Computed values

formula & symmetry & case & method & remark & initial-state W 4f core-level shift ΔE_B with respect to the perfect crystal for the atom at 0.9 Å from the defect centre [eV] & mean S 2p BE shift vs. defect-free bulk in the initial-state approximation (2 atoms 2.2 Å from the defect centre, lower-valued of 2 groups at this distance) [eV] & initial-state S 2p core-level binding energy shift relative to the pristine crystal, averaged over 2 atoms at 2.2 Å from the defect center (higher value of 2 inequivalent site types at that distance) [eV] & mean S 2p BE shift vs. defect-free bulk in the initial-state approximation (2 atoms 3.2 Å from the defect centre, lower-valued of 2 groups at this distance) [eV] & initial-state S 2p core-level binding energy shift relative to the pristine crystal, averaged over 2 atoms at 3.2 Å from the defect center (higher value of 2 inequivalent site types at that distance) [eV] & initial-state W 4f core-level shift ΔE_B with respect to the perfect crystal for the atom at 3.3 Å from the defect centre [eV] \\
\hline
2H-tungsten disulphide & #194 & H in an interstitial position neighboring a Mo atom occupying a W lattice site, 2H polytype, experimental lattice constants, charge state +1 & r2SCAN meta-GGA & such values missed their lab check, which had only other elements & 0.83 & 0.50 & 0.58 & 0.38 & 0.57 & 0.79 \\